Computed values

Calculations on monoclinic C24H30CdN4O10S2 (C2, monoclinic) with r²SCAN+rVV10 yield a mean N Bader volume of 15.6 Å3, a mean H Bader volume of 5.7 Å3, a mean Cd Bader volume of 14.8 Å3, a mean C Bader volume of 9.1 Å3, a mean O Bader volume of 16.7 Å3 and a mean S Bader volume of 5.7 Å3.

Calculations on monoclinic Au2PtZn8 (C2/m, monoclinic) with r2SCAN yield a mean Pt Bader volume of 22.0 Å3, a mean Au Bader volume of 21.9 Å3 and a mean Zn Bader volume of 13.0 Å3.

With r²SCAN+rVV10, we obtain for orthorhombic Cl5CuHgTl2 (Cmc2_1, orthorhombic) a mean Tl Bader volume of 29.0 Å3, a mean Cu Bader volume of 14.7 Å3, a mean Hg Bader volume of 20.1 Å3 and a mean Cl Bader volume of 27.8 Å3.

Calculations on monoclinic AgCuSr3 (C2/m, monoclinic) with r2SCAN yield a mean Sr Bader volume of 31.8 Å3, a mean Cu Bader volume of 35.2 Å3 and a mean Ag Bader volume of 50.6 Å3.

With r2SCAN, we obtain for Y2ZrCo2 (P4/mbm) a mean Y Bader volume of 17.0 Å3, a mean Zr Bader volume of 22.8 Å3 and a mean Co Bader volume of 23.1 Å3.

With r2SCAN, we obtain for orthorhombic Co3Ga5Sc2 (Ibam, orthorhombic) a mean Sc Bader volume of 11.4 Å3, a mean Co Bader volume of 15.0 Å3 and a mean Ga Bader volume of 16.4 Å3.

With r2SCAN, we obtain for orthorhombic Ca3Ga2Pd (Pnma, orthorhombic) a mean Ca Bader volume of 16.3 Å3, a mean Pd Bader volume of 30.5 Å3 and a mean Ga Bader volume of 38.3 Å3.

Calculations on Ti10Ge3Sb3 (P-62m) with r2SCAN yield a mean Ti Bader volume of 12.6 Å3, a mean Ge Bader volume of 23.7 Å3 and a mean Sb Bader volume of 27.2 Å3.

Calculations on monoclinic CeO9Ta3 (C2/m, monoclinic) with r²SCAN+U yield a mean Ce Bader volume of 17.2 Å3, a mean Ta Bader volume of 8.9 Å3 and a mean O Bader volume of 12.5 Å3.

Calculations on orthorhombic Cu3O5Sr2 (Cmmm, orthorhombic) with r2SCAN yield a mean Sr Bader volume of 15.6 Å3, a mean Cu Bader volume of 12.1 Å3 and a mean O Bader volume of 12.8 Å3.

With r²SCAN+rVV10, we obtain for tetragonal C4H12Cl2CoN20 (P4nc, tetragonal) a mean Co Bader volume of 9.0 Å3, a mean C Bader volume of 4.8 Å3, a mean N Bader volume of 12.8 Å3, a mean H Bader volume of 2.6 Å3 and a mean Cl Bader volume of 26.3 Å3.

Calculations on orthorhombic FeNi6Zn5 (Cmmm, orthorhombic) with r2SCAN yield a mean Fe Bader volume of 10.7 Å3, a mean Ni Bader volume of 12.0 Å3 and a mean Zn Bader volume of 11.1 Å3.

With r2SCAN, we obtain for orthorhombic Cu4Sc3Si4 (Immm, orthorhombic) a mean Sc Bader volume of 10.9 Å3, a mean Cu Bader volume of 13.9 Å3 and a mean Si Bader volume of 18.9 Å3.

Calculations on orthorhombic Au2La5N2 (Ima2, orthorhombic) with r²SCAN+rVV10 yield a mean La Bader volume of 24.7 Å3, a mean Au Bader volume of 40.4 Å3 and a mean N Bader volume of 17.5 Å3.

Calculations on cubic AgCr4InTe8 (F-43m, cubic) with r²SCAN+rVV10 yield a mean Ag Bader volume of 25.1 Å3, a mean In Bader volume of 24.6 Å3, a mean Cr Bader volume of 12.5 Å3 and a mean Te Bader volume of 36.0 Å3.

Calculations on monoclinic Ag5AmBa2S6 (C2/m, monoclinic) with r2SCAN yield a mean Ag Bader volume of 20.1 Å3, a mean Ba Bader volume of 26.2 Å3, a mean Am Bader volume of 20.1 Å3 and a mean S Bader volume of 26.1 Å3.